DFT results

ordered Hf0.5Ti1.5Pd (space group P4mm, tetragonal), neutral antisite hafnium on the titanium sublattice (site 1 of 3), supercell size: 24 atoms by r²SCAN+rVV10 -> mean density of states in a window of roughly ±0.4 eV centred on EF 0.667 states/eV per atom
Ba2Pt6GeAs (space group R-3m, rhombohedral) by r²SCAN+rVV10 -> mean density of states in a window of roughly ±0.4 eV centred on EF 0.366 states/eV per atom
quadruple perovskite CaMn3V4O12, chromium-for-vanadium substitution, 1 of 8 replaced by DFT-r2SCAN -> mean density of states in a window of roughly ±0.4 eV centred on EF 0.279 states/eV per atom, near-EF spin polarization 99.97 %, M_tot per cell 39 μB, maximum site-projected spin moment 3.690 μB
TiRu2IrCo4 (space group C2/m, monoclinic) by HISS -> mean density of states in a window of roughly ±0.4 eV centred on EF 0.619 states/eV per atom
Mg2AuIn (space group P4/mmm, tetragonal) by DFT-HSE06 -> mean density of states in a window of roughly ±0.4 eV centred on EF 0.311 states/eV per atom
Ta2Al (space group I41/amd) by DFT-PBEsol -> mean density of states in a window of roughly ±0.4 eV centred on EF 0.535 states/eV per atom
MgYPt2 (space group Fm-3m) by BEEF-vdW -> mean density of states in a window of roughly ±0.4 eV centred on EF 0.445 states/eV per atom
NbRu5NiAl5 (space group I-4m2, tetragonal), neutral aluminum vacancy (site 1 of 3), supercell size: 24 atoms by DFT-PBEsol -> mean density of states in a window of roughly ±0.4 eV centred on EF 0.661 states/eV per atom